[PET-OMat-S (machine-learned potential)] Ni4Mn4Co4Cu3Fe [I4mm, no. 107], at 10 GPa: cell volume per atom = 11 Å³/atom